{"formula": "gaseous CoCp(CO)(N2)", "case": "name: carbonyl(cyclopentadienyl)(dinitrogen)cobalt", "xc": "ωB97M-V//ωB97X-D3(BJ)", "remark": "not checked against measurements; the double hybrid and the other functionals disagree; a ground state's spin is unsure; spin-contaminated", "adiabatic electron affinity (the anion is in loosely held pieces) [eV]": 0.82}
{"formula": "gaseous SbMe2(OSiMe3)", "case": "name: dimethyl(trimethylsiloxo)antimony", "xc": "CCSD(T)//ωB97X-D3(BJ)", "remark": "not checked against measurements; the ion is at best metastable", "adiabatic electron affinity [eV]": 0.00, "anion vertical detachment energy [eV]": 1.21}
{"formula": "gaseous Ti(NCO)(NMe2)2", "case": "name: bis(dimethylamido)(isocyanato)titanium", "xc": "ωB97M-V//ωB97X-D3(BJ)", "remark": "not checked against measurements", "adiabatic electron affinity [eV]": 0.70}
{"formula": "gaseous SiCpH2", "case": "name: (cyclopentadienyl)dihydridosilicon", "xc": "r2SCAN-D4//ωB97X-D3(BJ)", "remark": "not checked against measurements", "adiabatic electron affinity [eV]": 1.47, "anion vertical detachment energy [eV]": 2.17}